DFT results

Formula & System & Theory & Remark & Result \\
\hline
Si in place of one Ru atom in the top plane of the stepped Ru(10-15) surface & - & rev-vdW-DF2 & - & signed vertical distance of Si above the clean slab's top atoms -0.10 Å; off-centre displacement of the silicon atom 0.10 Å; nearest-neighbor Si–Ru distance 2.48 Å; AIM atomic charge q_Si 0.21 e; largest atomic displacement in the host lattice 0.07 Å \\
Si in place of one Ir atom in the top plane of the Ir(100) surface & - & rev-vdW-DF2 & the real surface reconstructs, unlike this one & signed vertical distance of Si above the clean slab's top atoms -0.06 Å; off-centre displacement of the silicon atom 0.06 Å; nearest-neighbor Si–Ir distance 2.61 Å; AIM atomic charge q_Si 0.66 e; largest atomic displacement in the host lattice 0.02 Å \\
Si in place of one Ir atom 2.3 Å below the Al/Ir-terminated IrAl(110) surface & - & rev-vdW-DF2 & metastable, as a structure with a displaced host atom lies lower & signed vertical distance of Si above the clean slab's top atoms -1.65 Å; off-centre displacement of the silicon atom 0.76 Å; nearest-neighbor Si–Ir distance 2.43 Å; nearest-neighbor Si–Al distance 2.60 Å; AIM atomic charge q_Si 0.24 e; largest atomic displacement in the host lattice 0.59 Å \\
substitutional Si on one Al site 1.1 Å below the Al-terminated Al₃Ta(110) surface & - & rev-vdW-DF2 & - & signed vertical distance of Si above the clean slab's top atoms -1.05 Å; off-centre displacement of the silicon atom 0.00 Å; nearest-neighbor Si–Ta distance 2.66 Å; nearest-neighbor Si–Al distance 2.74 Å; AIM atomic charge q_Si -1.10 e; largest atomic displacement in the host lattice 0.07 Å \\
Si in place of one Zr atom 1.1 Å below the Si-terminated ZrSi2(021) surface & axes c < a < b & rev-vdW-DF2 & - & signed vertical distance of Si above the clean slab's top atoms -1.08 Å; off-centre displacement of the silicon atom 0.79 Å; d(Si–nearest Si) 2.34 Å; AIM atomic charge q_Si -0.12 e; largest atomic displacement in the host lattice 1.00 Å \\
Si-doped W(100) (one substitutional dopant, site 1.5 Å below the surface) & - & rev-vdW-DF2 & - & signed vertical distance of Si above the clean slab's top atoms -1.54 Å; off-centre displacement of the silicon atom 0.26 Å; nearest-neighbor Si–W distance 2.44 Å; AIM atomic charge q_Si -0.17 e; largest atomic displacement in the host lattice 0.56 Å \\
Si in place of one N atom in the top plane of the N-terminated ε-TaN(10-11) surface & optimized geometry has Si off its nominal site & rev-vdW-DF2 & metastable, as the impurity lies lower away from the site & signed vertical distance of Si above the clean slab's top atoms 0.95 Å; off-centre displacement of the silicon atom 0.96 Å; nearest-neighbor Si–Ta distance 2.48 Å; AIM atomic charge q_Si -0.68 e; largest atomic displacement in the host lattice 0.11 Å \\